* α-As2Te3 (C2/m), Br on Te's site, on the 4i site with 3 As neighbours at a mean 2.80 Å: r2SCAN+rVV10 (remark: this charge state isn't settled) distance from the Br atom to its nearest neighbour, As (charge +1) 2.77 Å, displacement of the Br atom from the lattice site (charge +1) 0.10 Å